DFT results

hybrid DFT (HSE06) predicts that a regular Si–Si bond carrying 2 additional F atoms, near the SiO2/Si-strained Si0.75Ge0.25(001) interface (located in Si0.75Ge0.25, interface 1 at a distance of 1.6 Å) (remark: one site in one model; its depth differs with its charge; not checked against measurements) has a binding energy (positive if bound) relative to 2 separate atoms of interstitial F 8.4 Å into the Si0.75Ge0.25 (Fermi level at the VBM of Si0.75Ge0.25) of 3.17 eV, a binding energy (positive if bound) relative to 2 separate atoms of interstitial F 8.4 Å into the Si0.75Ge0.25 (Fermi level at mid-gap of Si0.75Ge0.25) of 4.08 eV and a binding energy (positive if bound) relative to 2 separate atoms of interstitial F 8.4 Å into the Si0.75Ge0.25 (Fermi level at the CBM of Si0.75Ge0.25) of 3.61 eV.